Computed values

transition-state theory on ωB97M-V//r²SCAN+rVV10 with a CCSD(T) cluster correction run on α-cristobalite SiO2(101) with 4.9 F per nm², etch step (*O)3SiF + F(g) → (*O)2SiF2 + *O• (F• breaking the Si-O back bond, from the Si side), 1.63 nm² cell (remark: this method missed its lab check on barriers; a barrierless path may exist; semilocal DFT tends to lower or remove radicals' barriers) finished: log10 of the pseudo-first-order rate constant in s⁻¹ per free site, from the gas at 1 Torr and 25 °C = -2.0, log10 of the pseudo-first-order rate constant in s⁻¹ per free site, from the gas at 1 Torr and 250 °C = 0.6, log10 of the pseudo-first-order rate constant in s⁻¹ per free site, from the gas at 1 Torr and 600 °C = 2.0
ωB97M-V//ωB97X-D3(BJ) run on MoF6 + Si2H6 → Mo(SiH3)F5 + SiH3F (silylation, gas phase) finished: Eckart transmission coefficient for the highest-energy transition state at 100 °C = 1, Eckart transmission coefficient for the highest-energy transition state at 200 °C = 1, Eckart transmission coefficient for the highest-energy transition state at 300 °C = 1, Eckart transmission coefficient for the highest-energy transition state at 400 °C = 1
RPBE//r²SCAN+rVV10 run on hydroxylated m-HfO2(-111) (2.3 terminal OH/nm², 2.3 bridging OH/nm², 2.3 H2O/nm²), etch step *Hf + *OH + HF(g) + HF(g) → *Hf-F + HF(g) + H2O(g) (HF turning OH into H2O, with a second HF as the proton's relay), simulation cell with a 1.31 nm² cross-section parallel to the surface (remark: not checked against measurements; a barrierless path may exist; a higher saddle may lie on the way; a lower path may exist; the product is barely a minimum; the saddle covers only a later part of the step; the saddle covers only part of the step) finished: reverse barrier height referenced to the adsorbed products = 0.07 eV
r²SCAN+rVV10 on r²SCAN geometries run on Zn atom dissolved interstitially in amorphous Al2SiO5, total cell charge 0, mean over cells of the lowest-energy site (remark: not checked against measurements; a learned potential made the glass) finished: dissolution energy relative to bulk Zn = 1.53 eV, dissolution energy with respect to a free Zn atom = -0.15 eV
r²SCAN+rVV10 run on wurtzite-type GaN with lanthanum substituted on 16.7% of the cation sites, cell and ions relaxed to zero stress, one Ga40La8N48 SQS cell, single ferroelectric domain (remark: not checked against measurements) finished: elastic constant C11 = 262 GPa, elastic constant C12 = 128 GPa, elastic constant C13 = 104 GPa, elastic constant C33 = 288 GPa, elastic constant C44 = 66 GPa
transition-state theory on rev-vdW-DF2//r²SCAN+rVV10 run on non-crystalline Si3N4 with 4.3 surface NH2 and 4.3 surface NH per square nanometer, reaction N-H* + Hf(NMe2)4 → N-Hf(NMe2)3* + HNMe2 (Hf(NMe2)4 = tetrakis(dimethylamido)hafnium) at a full inhibitor layer of benzotriazole (bound by benzotriazole + NH2* → C6H4N3* + NH3; 3.4 per nm²), lateral cell area 1.16 nm², under 10 Pa of gas (remark: not checked against measurements; from a constrained structure, not a true saddle; its edge-sharing tetrahedra may be unusually reactive; one patch of a glass that a learned potential made; the slab has a lower form; with estimated vibrations) finished: base-10 logarithm of the unimolecular rate constant from the adsorbed state in s⁻¹ at 250 °C = -32.4
LAK with a full core hole on r²SCAN geometries run on glassy In2O3, O atom (neighbours In at 2.10 Å (which has 6 O), In at 2.11 Å (6 O), In at 2.13 Å (6 O)), quenched structure 1, no defects, broadening of 1 eV, energy axis shifted so the ZnO peak matches experiment (remark: not checked against measurements; a learned potential made the glass) finished: O K-edge absorption cross section at the 1st of 3 peaks = 0.98 Mb, O K-edge XANES peak height (absolute cross section, 2nd of 3 peaks) = 0.60 Mb, σ_peak (O K-edge XAS, peak 3 of 3) = 0.64 Mb
r²SCAN ΔSCF on HSE06 geometries run on SiO2 on 4H-SiC(11-20), Si atom (bonded to 1 H at 1.48 Å and 3 C at 1.82 to 1.92 Å; 0.8 Å into the 4H-SiC from the interface) in a stack (remark: atoms' shifts narrowly missed their lab check; one small model of the interface; the frozen core made Si's shifts 12% too large in test molecules) finished: Si 2p core-level shift with respect to the mean binding energy in the 4H-SiC interior = -0.31 eV